Calculated properties

Crystal	System	Method	Remark	Gibbs energy change at 25 °C on going from the structure at the foot of the ωB97M-V barrier to the one at its top [kJ mol⁻¹]
Si–N bond cleavage in Si(CH3)2(NH2)-NHSiH3 (SiCN cluster model) by two HF molecules in aqueous solution	3 further explicit waters, etchant at 1 mol/L, its parts already together, associative path	B3LYP-D4/C-PCM	this method missed its lab check; ωB97M-V's Si-N barriers are far below those from measured etch rates	40.0
oxidation of the Ge-Ge bond in the GeH(GeH3)2-GeH3 cluster (a model for germanium) by H2O2 in the presence of HF in aqueous medium	3 further explicit waters, etchant at 1 mol/L, its parts already together, one-step oxidation	B3LYP-D4/C-PCM	this method missed its lab check; B3LYP-D4 and ωB97M-V disagree, so the saddle may be misplaced; ωB97M-V's barriers for Ge and SiGe are far above those from measured etch rates	126.4